Calculated properties

InAl2As3 (space group I-4m2, tetragonal); PET-MAD-S 1.6 (machine-learned potential); heat of formation: -0.52 eV/atom
3R-NbS2, atomically thin sheet, 1 layer; optB88-vdW; energy of cleavage: 0.46 J/m^2
Cd3SeTe2 (space group P63mc, hexagonal); HSE06@PBE; calculated largest energy gap near the Fermi level: 0.896 eV; calculated energy gap between occupied and unoccupied states: 0.896 eV
Ti2NiPtSi2 (space group P-4m2, tetragonal); GGA-PBE; CBM effective mass: 1.04 m₀
PbGeS3 (space group P21/c, monoclinic), atomically thin sheet, 2 layers; DFT-LDA; electron affinity (EA): 4.32 eV
Ge2BiSbTe5 (space group Cm); GGA-PBEsol; unit-cell edge length a: 13.47 Å; unit-cell edge length b: 6.059 Å; lattice parameter c: 9.515 Å; calculated density: 6.696 g/cm³; avg. NN distance r_NN: 2.857 Å; lattice parameter β (conventional cell): 134.6 °
Pd2Te2SeS (space group P3m1, trigonal); r2SCAN+rVV10; density of states within about 0.4 eV of the Fermi energy: 0.436 states/eV per atom
InGa3Se2S2 (space group P3m1, trigonal), I_S defect (next to 3 In), 1 in 8; DFT-LDA; calculated energy gap between occupied and unoccupied states: 0.000 eV